gaseous Ru(CO)2(PF3), name: dicarbonyl(trifluorophosphine)ruthenium / r2SCAN-D4//ωB97X-D3(BJ) (remark: not checked against measurements) / vertical ionisation energy (VIE): 8.14 eV / adiabatic IE: 7.51 eV / electron affinity at the fixed neutral geometry: 1.72 eV / adiabatic electron affinity (EA_a): 2.19 eV / negative-ion vertical detachment energy: 2.58 eV
initially bare TiN(100), then modified (added Cl: 1.4 per nm²), recoil ejection of Cl from the surface, kick along the outward normal to the Cl atom, which has 1 Cl-Ti bond to the surface and is outermost, 0.71 nm² cell at 0 K, one trajectory after a recoil of 4.477 eV / r2SCAN molecular dynamics (remark: the fragment may still share charge with the slab where its flight was stopped) / instantaneous restoring force experienced by Cl at time 10.5 fs: 1.75 eV/Å / instantaneous restoring force experienced by Cl at time 22.88 fs: 1.56 eV/Å / instantaneous restoring force experienced by Cl at time 37.06 fs: 1.09 eV/Å / instantaneous restoring force experienced by Cl at time 50.33 fs: 0.69 eV/Å / instantaneous restoring force experienced by Cl at time 67.17 fs: 0.33 eV/Å
gaseous SnEt2Cl2⁻, doublet, anion of: dichlorodiethyltin / ωB97X-D3(BJ) / Hirshfeld atomic charge of Sn: 0.30 e / charge per ethyl group (Hirshfeld): -0.22 e / charge on each chlorine atom by Hirshfeld partitioning: -0.43 e / Hirshfeld ρ$_{s}$(Sn): 0.58 / Hirshfeld spin population on each ethyl ligand: 0.08 / Hirshfeld N$_{α}$ − N$_{β}$ for each Cl atom: 0.13
Cl substituting for Si at the coincidence interface of C54 TiSi2(001) with Ru(0001), one solute atom per 0.79 nm², matched at 1:3 surface cells, rotated by 29.9°, Ru strained by 2% and 1.4%, with a the shortest axis and c the longest / DFT-PBEsol (remark: not checked against measurements; an idealized interface, with no sites tried inside the Ru) / segregation energy at the most stable site, relative to a substitutional site in bulk TiSi$_{2}$ (negative = favorable segregation): -0.24 eV
bare Ru(0001) surface, reaction Hf(NMe2)4 → C8H23HfN4* + H* (by C-H scission; Hf(NMe2)4 = tetrakis(dimethylamido)hafnium) at a full inhibitor layer of 2,2,6,6-tetramethyl-3,5-heptanedione (enol) (bound by Hthd → C11H19O2* + ½ H2; 1.9 per nm²), 1.57 nm² cell / optB88-vdW//r2SCAN+rVV10 (remark: not checked against measurements) / transition-state level, with the zero of energy at the separated reactants: 0.76 eV / ΔE‡ (from the adsorbed state): 1.63 eV / transition-state energy difference between the inhibited and uninhibited surfaces (inhibited − uninhibited, each at its best site): 3.49 eV
porous OSG (SiCOH) with CH3/Si = 2/3 (Si$_{27}$C$_{18}$O$_{45}$H$_{54}$ cell), one N2 molecule / PBE0-D3(BJ) on r2SCAN+rVV10 geometries (remark: not checked against measurements; the glass is a bond-switching model; in some cells a lower path may be missing, or the top is approximate, as no saddle converged, or what the saddle joins is unconfirmed) / median activation energy of permeability for 5 model cells (peak of the lowest-barrier path across the glass, gas-phase reference): -0.13 eV / median diffusion barrier over 5 cells (highest point on the lowest-barrier path through the glass, relative to the lowest-energy site): 0.08 eV
monoclinic ordered Hf$_{0.5}$Zr$_{0.5}$O$_{2}$ (Pc, No. 7), missing Hf atom adjacent to a missing O atom, polar orthorhombic phase, Hf and Zr in alternate (001) planes, charge -3, spin 1/2, on the O site with 2 Hf and 1 Zr at a mean 2.11 Å, about C1 symmetry, nucleus: Hf with 7 O at 2.04 to 2.24 Å, 3.4 Å from the atom with the most spin / PBEsol on HSE06 geometries (remark: hardly checked against measurements for such a metal; the isotropic part lacks core polarization) / isotropic hyperfine coupling constant of ¹⁷⁷Hf: 10.8 MHz / axial hyperfine constant b of hafnium-177 with A∥ = a + 2b: -0.24 MHz
6-atom W cluster on the bare, p(2×2)-reconstructed Si(100) surface with buckled dimers, lowest form found, unreacted with the surface / DFT-PBEsol (remark: the same calculation in r2SCAN+rVV10 missed its lab check; may include a change of the surface itself; an atom lies within the surface; rests on an intact structure that is metastable against reacting with the surface) / energy gain per atom on clustering of isolated adatoms (positive if clustering is favorable): 0.96 eV
amorphous In-Ga-Zn-O (In:Ga:Zn = 2:2:1), In atom (with a share of the trapped electrons; neighbours O at 2.15, 2.17, 2.19 and 2.30 Å; nearest metal In at 2.91 Å; 2.95 Å from the defect) at interstitial H (charge -1; as a hydroxyl; nearest metals Zn at 2.5 Å, Ga at 2.5 Å, In at 2.8 Å, Zn at 2.8 Å and In at 3.0 Å) / LAK on r2SCAN geometries (remark: such values missed their lab check, which had only other elements; a learned potential made the glass; metals trap two of the electrons, and in HSE06 such forms are almost never as stable as charge +1) / ¹¹⁵In nuclear quadrupole coupling constant (C_Q): 126 MHz / η$_{Q}$: 0.49
reaction CHNH* → CH* + NH* on Mo/Si-terminated tetragonal MoSi2(110) / RPBE//rev-vdW-DF2 / activation barrier relative to the adsorbed reactant: 1.21 eV
reaction O2* → 2 O* on Ni-terminated δ-Ni2Si(100) (axes b < a < c) / RPBE//rev-vdW-DF2 (remark: not checked against measurements) / Δ$_{r}$E for separately adsorbed species: -3.47 eV
an O vacancy holding one H in amorphous Ga-Zn oxide (Ga:Zn = 1:5), charge -1, with H bonded to Zn at 1.62 Å, Zn at 1.66 Å, and 2.44 Å from the nearest O / DFT-r2SCAN (remark: a learned potential made the glass; this method's wavenumbers just missed their lab check) / maximum harmonic vibrational wavenumber of H: 1782 cm⁻¹ / q$_{Bader}$(H): -0.45 e